{"formula": "(11-20)-oriented BaHfSbBi surface", "sg": "R3m", "case": "4.4 Å slab", "xc": "optB88-vdW", "remark": "doubtful: it includes the strain energy of another functional's geometry", "surface energy γ [J/m²]": 0.6}
{"formula": "(110)-oriented sphalerite-type CdSe surface", "case": "11.0 Å slab", "observed": "CdSe (phase not stated): ionisation energy = 6.62 eV (single crystal, (110) face, 1x1 surface)", "xc": "HSEsol", "ionization potential (IP) [eV]": 6.3}